{"formula": "bare Mo(110)", "case": "one impact of a neutral 5 eV F atom, incident along the normal, aimed at a point 0.1 Å from the highest Mo atom, on a line that passes 0.10 Å from Mo at the top and 1.47 Å from Mo 2.1 Å below the top, slab at 0 K", "xc": "r2SCAN molecular dynamics", "remark": "one trajectory, not a mean", "largest depth attained by F along the inward normal from the uppermost host atom (negative above it) [Å]": -1.37, "minimum projectile–Mo separation during the impact [Å]": 1.37}